First-principles data

Formula & Symmetry & Case & Functional & Result \\
\hline
TaRuRhGa & I-4m2 & Zn at the Ga position (Zn(Ga)), 1/8 substitution & HISS & mean density of states in a window of roughly ±0.4 eV centred on E_F 0.214 states/eV per atom \\
Sc4SiTe3 & I4/mmm & I at the Te position (I(Te)) (site 1 of 2), 1/15 substitution & r2SCAN+rVV10 & mean density of states in a window of roughly ±0.4 eV centred on E_F 0.468 states/eV per atom \\
CaGa2Sn & Pnma & - & vdW-DF2 & mean density of states in a window of roughly ±0.4 eV centred on E_F 0.282 states/eV per atom \\
Mn2CoPtNi8 & P2/m & neutral Ni vacancy (site 4 of 5), 24-atom cell & DFT-r2SCAN & mean density of states in a window of roughly ±0.4 eV centred on E_F 0.812 states/eV per atom; degree of spin polarisation around E_F -53.85 %; total spin moment m_s of the cell 30.09 μB; largest on-site spin moment 3.730 μB \\
ZrNi4Ag & F-43m & neutral vacant Ag site (Va(Ag)), 24 atoms/cell & r2SCAN+rVV10 & mean density of states in a window of roughly ±0.4 eV centred on E_F 0.747 states/eV per atom \\
HfMoN & P3m1 & - & DFT (LDA) & mean density of states in a window of roughly ±0.4 eV centred on E_F 0.362 states/eV per atom \\
TiCo2B4 & Immm & neutral vacant B site (Va(B)) (3-fold site), 35 atoms/cell & DFT-r2SCAN & mean density of states in a window of roughly ±0.4 eV centred on E_F 0.499 states/eV per atom \\
Sn3Si5C3Ge5 & Pm & Bi at the Ge position (Bi(Ge)) (site 1 of 5), 1/10 substitution & BEEF-vdW & mean density of states in a window of roughly ±0.4 eV centred on E_F 0.151 states/eV per atom \\
IrRhCo2 & I-4m2 & Fe at the Rh position (Fe(Rh)), 1/9 substitution & DFT-r2SCAN & mean density of states in a window of roughly ±0.4 eV centred on E_F 1.100 states/eV per atom; degree of spin polarisation around E_F -25.94 %; total spin moment m_s of the cell 49.75 μB; largest on-site spin moment 3.167 μB \\
TiB & Pnma & - & DFT (LDA) & mean density of states in a window of roughly ±0.4 eV centred on E_F 0.557 states/eV per atom \\
BaSrZn2SiSn & P3m1 & - & DFT-r2SCAN & mean density of states in a window of roughly ±0.4 eV centred on E_F 0.266 states/eV per atom \\
A15 Cr3Ir & - & Ti at the Ir position (Ti(Ir)), 1/8 substitution & optB88-vdW & mean density of states in a window of roughly ±0.4 eV centred on E_F 1.306 states/eV per atom \\